DFT results

tetragonal NiBaN (space group P4_2/mmc, No. 131) was studied in PBEsol, where its shear modulus equals 43 GPa and its Young's modulus equals 113 GPa.
The (0001) face of hexagonal Re2Cr2LiF15 (space group P6_322, No. 182) was studied in r²SCAN+U (remark: may be polar), where its surface energy equals 0.69 J/m2.